| crystal | space group | case | method | result |
|---|---|---|---|---|
| Sc₄SbTe₄ | No. 12 | -1% axial strain in the [001] direction | r²SCAN | electronic DOS in a window of about ±0.2 eV centered on the Fermi energy 0.323 states/eV per atom; strain energy per atom 0.558 meV atom⁻¹; stress along the uniaxial loading direction (positive for tension) -0.657 GPa |
| MnP-type ZrTe | No. 62 | at p = 2 GPa | LAK | electronic DOS in a window of about ±0.2 eV centered on the Fermi energy 0.375 states/eV per atom |